HISS predicts that V_Ga near the interface of SiO2 on the polar faces of GaN (3.9 Å into the GaN from interface 2, the N face, (000-1), of GaN against SiO2, at a site bonded to 4 N) (remark: one site in one model; a metastable level in HSE06; the defect moves or rebonds away from this site; not converged with the cell's size; an unsure charge correction; the same calculation in HSE06 missed its lab check) has a transition level above valence band of GaN (+3/+2) of 1.46 eV.